Computed values

formula	space group	system	method	remark	result
Ag4Pt	R-3m	-	r²SCAN	-	mean atomic volume 16.7 Å3/atom
ordered Sn1.5Si0.5C3	R3m, no. 160	-	rev-vdW-DF2	-	mean atomic volume 13.3 Å3/atom
Li1 Na1 S2 Zn1	I-4m2, no. 119	-	GGA-PBEsol	doubtful: the cell is unstable against strain in DFT	c11 91.32 GPa; c12 9.12 GPa; c13 12.94 GPa; c33 68.84 GPa; c44 -12.20 GPa
Al4 Cr3	I4/mmm, no. 139	ε_biax = -1.6% in the (001) plane	GGA-PBEsol	-	out-of-plane strain normal to (001) 1.933 %
MgAl2N	P63/mmc	-	r²SCAN	-	mean atomic volume 13.2 Å3/atom
SiC2N4	Pn-3m	+1% biaxial strain in the (001) plane	r²SCAN	-	m_e* 1.22 m_e
As2 Ga3 P1	I-4m2, no. 119	-	r²SCAN	-	G_H 51.13 GPa; VRH Young's modulus 125.2 GPa; c11 151.4 GPa; c12 23.73 GPa; c13 51.89 GPa
MgIrRuMnC	Pmmm	-	GGA-PBEsol	not the ground state	min. optical phonon freq. at Γ (imag. as negative) 106.4 1/cm